First-principles data

Formula  Symmetry  Theory  ΔHf [eV/atom]
Sr2Mg3Hg  R-3m  r2SCAN  -0.2